Computed values

clean TiN(100) surface, reaction [C4H9S]* + W(CO)6 → [C4H9S]W(CO)5* + CO at a full inhibitor layer of butanethiol (bound by BuSH → C4H9S* + ½ H2; 5.6 per nm²), 10 Pa gas pressure, 1.78 nm² cell; transition-state theory on optB88-vdW//r2SCAN+rVV10 (remark: not checked against measurements; from a constrained structure, not a true saddle; its electronic state is in doubt; the reference layer relaxed to a lower form; with estimated vibrations); Arrhenius E_a of the reaction from the adsorbed state at 250 °C: 5.18 eV; common logarithm of the forward reaction rate coefficient (per second, from the adsorbed state) at 250 °C: -39.2